Calculated properties

Within HSEsol, Ge₂TiSiN₄O₂ (P1, no. 1) (remark: doubtful: it includes the strain energy of another functional's geometry) is found to have an E_mix (ref. GeSiN₂O and GeTiN₂O, both P21) of 17.84 meV/atom.